Computed values

formula  space group  method  ΔE_f [eV per atom]  expt.
RhAuZn2  I4/mmm, No. 139  r2SCAN  -0.35  -
BaPtZn  P4/nmm  r2SCAN  -0.69  -
Yb2SbH  P4/nmm  r²SCAN+rVV10  -1.06  -
NiRh2Ir  P4mm  r2SCAN  0.02  -
Zr2Te2IBr  Pmn2_1, No. 31  r²SCAN+rVV10  -1.15  -
Th2GaAs  P4/mmm, No. 123  r2SCAN  -1.04  -
Pt4Al3Ge  R3, No. 146  r2SCAN  -0.87  -
lithium yttrium iodide (Li3YI6)  C2/m, No. 12  r²SCAN+rVV10  -1.46  -
CmCrGe3  P6_3/mmc, No. 194  r2SCAN  -0.36  -
brannerite-type zinc metavanadate  -  r²SCAN+U  -2.20  -
RbInCl2F2  P4/mmm  r²SCAN+rVV10  -2.38  -
Rb9I7  Fm-3m  r²SCAN+rVV10  -1.40  -
Tm2Ni4InGa  Pmm2  r2SCAN  -0.53  -
RbAu5Sn4  P-3m1, No. 164  PBE  -0.18  -
delafossite LaCuO2  R-3m, No. 166  r2SCAN  -2.51  -
C14 SrMg2  -  r2SCAN  -0.11  formation enthalpy -21.3 kJ/mol (Laves phase)
SmRh2B2C  P4/mmm, No. 123  r2SCAN  -0.54  -
NiRhIr2  P4/nmm, No. 129  r2SCAN  0.00  -
Li4Sc5Po6Te4  P-3m1, No. 164  r²SCAN+rVV10  -1.16  -
niobium disulphide (NbS2)  P-6m2, No. 187  optB86b-vdW  -1.11  NbS2 (phase not stated): formation enthalpy -356 kJ/mol (298.15 K)
Ba3PbNd8Pd4O20  Pc  r2SCAN  -2.76  -
Ru2GaGe  P4/mmm, No. 123  r2SCAN  -0.29  -
Sr2InO3Cl  P4/nmm, No. 129  r²SCAN+rVV10  -2.64  -
AcPd  Fm-3m, No. 225  PBE  -0.78  -
NiRhBi6  Pmc2_1, No. 26  r2SCAN  -0.05  -
PrHoAl4  P6/mmm, No. 191  r2SCAN  -0.53  -
strontium magnesium pyrophosphate (SrMgP2O7)  P-1, No. 2  r²SCAN+rVV10  -2.94  -
NaCaAs  P4/nmm  r²SCAN+rVV10  -0.91  -
CeRuSn  Pnma, No. 62  r2SCAN  -0.58  -
Ni3Ga4Ge3  Im-3m, No. 229  r2SCAN  -0.10  -
cadmium diphosphide (CdP2)  Pna2_1, No. 33  r²SCAN+rVV10  -0.18  -
MgGaB3  R-3m, No. 166  r2SCAN  -0.01  -